{"compound": "hexagonal BaAuBi", "space_group": "No. 194", "method": "RPBE", "enthalpy of formation [eV/atom]": -0.8}
{"compound": "Ta2Nb2C2TeS", "space_group": "Pmn21", "system": "2 + 2 superlattice", "method": "DFT-PBE", "enthalpy of formation [eV/atom]": -0.3}
{"compound": "tetragonal NiAuZn₂", "space_group": "No. 123", "method": "DFT-PBE", "enthalpy of formation [eV/atom]": -0.2}
{"compound": "orthorhombic In₃Ga₃P₂As₂Sb₂", "space_group": "No. 25", "system": "1/1 superlattice", "method": "PET-MAD-S 1.6+D3(BJ) (machine-learned potential)", "enthalpy of formation [eV/atom]": -0.3}
{"compound": "tetragonal MnCrRhCo", "space_group": "No. 129", "system": "1/1 superlattice", "method": "DFT-PBE", "remark": "doubtful: it includes the strain energy of another functional's geometry", "enthalpy of formation [eV/atom]": 0.1}
{"compound": "orthorhombic CsAuO", "space_group": "No. 63", "method": "r²SCAN+D3(BJ)", "enthalpy of formation [eV/atom]": -0.9}
{"compound": "rhombohedral B₂PSb", "space_group": "No. 160", "method": "PET-OMAD-S (machine-learned potential)", "enthalpy of formation [eV/atom]": 0.1}
{"compound": "CoPdPtNi2", "space_group": "Pc", "system": "2 + 2 superlattice", "method": "DFT-PBEsol", "enthalpy of formation [eV/atom]": 0.0}